ZrN [Fm-3m], In on Zr's site by optB86b-vdW on r2SCAN geometries (remark: not checked against measurements) → solution energy (against bulk In and bulk Zr) 5.34 eV
NbSi<sub>2</sub> (niobium disilicide) [No. 180], antimony substitutional on silicon by PBEsol on r2SCAN geometries (remark: not checked against measurements) → solution energy (against bulk Sb and bulk Si) 1.51 eV